Q: What does r²SCAN+U give for triclinic O22Pr4Si4V5 (space group P-1, No. 2)?
A: The average Bader volume of Pr is 16.6 Å3, the average Bader volume of V is 7.6 Å3, the average Bader volume of Si is 2.7 Å3 and the average Bader volume of O is 13.5 Å3.

Task: estimate the r2SCAN result for monoclinic Mg-Nb-Pd compound Mg2NbPd8 (space group C2/m, No. 12).
Answer: average Bader volume of Mg 5.5 Å3, average Bader volume of Nb 12.7 Å3 and average Bader volume of Pd 18.1 Å3

Q: What does r²SCAN+rVV10 give for monoclinic Se2Te (space group P21, No. 4)?
A: The average Bader volume of Te is 34.9 Å3 and the average Bader volume of Se is 29.2 Å3.

Task: estimate the r2SCAN result for tetragonal Pd-Cu-Sn compound Pd12Cu3Sn (space group P4/mmm, No. 123).
Answer: average Bader volume of Pd 15.4 Å3, average Bader volume of Cu 11.3 Å3 and average Bader volume of Sn 14.9 Å3

Task: estimate the r2SCAN result for Ca7Pd2Au2 (space group Imm2).
Answer: average Bader volume of Ca 16.6 Å3, average Bader volume of Pd 47.6 Å3 and average Bader volume of Au 46.8 Å3

Q: What does r²SCAN+rVV10 give for rhombohedral Ca-Mg-Bi compound CaMg3Bi3 (space group R-3, No. 148)?
A: The average Bader volume of Ca is 15.4 Å3, the average Bader volume of Mg is 8.5 Å3 and the average Bader volume of Bi is 58.8 Å3.

Q: What does r²SCAN+rVV10 give for triclinic C13H9ClN4OS (space group P-1, No. 2)?
A: The average Bader volume of C is 9.3 Å3, the average Bader volume of H is 6.1 Å3, the average Bader volume of O is 14.5 Å3, the average Bader volume of N is 15.2 Å3, the average Bader volume of S is 25.4 Å3 and the average Bader volume of Cl is 28.3 Å3.

Q: What does r²SCAN+U give for Cu3Ni2RhO6 (space group C2/m)?
A: The average Bader volume of Cu is 14.2 Å3, the average Bader volume of Ni is 8.2 Å3, the average Bader volume of Rh is 10.7 Å3 and the average Bader volume of O is 10.5 Å3.

Task: estimate the r2SCAN result for orthorhombic copper manganese chromium selenide (CuMnCrSe4) (space group Imma, No. 74).
Answer: average Bader volume of Cu 15.0 Å3, average Bader volume of Mn 10.7 Å3, average Bader volume of Cr 10.5 Å3 and average Bader volume of Se 26.1 Å3

Task: estimate the r2SCAN result for tetragonal U-Os-Ga compound UOsGa5 (space group P4/mmm, No. 123).
Answer: average Bader volume of U 20.5 Å3, average Bader volume of Os 21.9 Å3 and average Bader volume of Ga 17.0 Å3

Q: What does r²SCAN+rVV10 give for MoP2O8 (space group P21212)?
A: The average Bader volume of Mo is 9.4 Å3, the average Bader volume of P is 2.7 Å3 and the average Bader volume of O is 15.2 Å3.

Q: What does r2SCAN give for cubic Ti-Fe-Al compound TiFeAl2 (space group F-43m, No. 216)?
A: The average Bader volume of Ti is 10.8 Å3, the average Bader volume of Fe is 18.6 Å3 and the average Bader volume of Al is 12.8 Å3.

Task: estimate the r2SCAN result for tetragonal vanadium iron phosphide (V5Fe4P4) (space group I4/m, No. 87).
Answer: average Bader volume of V 10.2 Å3, average Bader volume of Fe 10.7 Å3 and average Bader volume of P 16.1 Å3

Q: What does r²SCAN+U give for orthorhombic NiO5Se2 (space group Pbcn, No. 60)?
A: The average Bader volume of Ni is 9.2 Å3, the average Bader volume of Se is 13.7 Å3 and the average Bader volume of O is 13.7 Å3.

Q: What does r²SCAN+U+rVV10 give for KMoBr6 (space group C2/c)?
A: The average Bader volume of K is 20.2 Å3, the average Bader volume of Mo is 13.2 Å3 and the average Bader volume of Br is 35.3 Å3.

Q: What does r2SCAN give for tetragonal barium rhodium palladium antimonide (BaRhPdSb2) (space group P4/nmm, No. 129)?
A: The average Bader volume of Ba is 25.2 Å3, the average Bader volume of Rh is 22.1 Å3, the average Bader volume of Pd is 21.7 Å3 and the average Bader volume of Sb is 25.0 Å3.